W4Se7Te (P3m1), neutral Te-on-W antisite (site 3 of 4), 36-atom cell, from the pure elements
functional: PBE+D3(BJ)
E_form: 4.2 eV

cubic Li2AgSn (Fm-3m, #225), neutral Ag vacancy, 32-atom supercell, elemental reference states
functional: GGA-PBEsol
E_form: 0.6 eV

tetragonal Ta4Zn5 (I4/mmm, #139), neutral Ta vacancy, 27-atom simulation cell, Ta-rich chemical potentials
functional: GGA-PBE
E_form: 2.3 eV

Li2GaAlO4 (C2/m), neutral Al vacancy, 32-atom cell, from the pure elements
functional: GGA-PBEsol
E_form: 11.8 eV

monoclinic Sc5Al3N8 (C2/m, #12), neutral Al vacancy (site 2 of 2), 32-atom supercell, elemental reference states
functional: r²SCAN
E_form: 8.5 eV

CuPt-ordered GaInAs2, neutral interstitial In, 28-atom supercell, elemental reference states
functional: PBE+D3
remark: doubtful: it includes the strain energy of another functional's geometry
E_form: 3.0 eV

tetragonal SnGeSi6 (P-42m, #111), neutral Ge vacancy, 32-atom supercell, elemental reference states
functional: PET-MAD-S 1.6 (machine-learned potential)
E_form: 2.9 eV

hexagonal WMo3Se8 (P-6m2, #187), neutral Se vacancy (site 3 of 4), 36-atom supercell, elemental reference states
functional: DFT-LDA
remark: doubtful: it includes the strain energy of another functional's geometry
E_form: 3.1 eV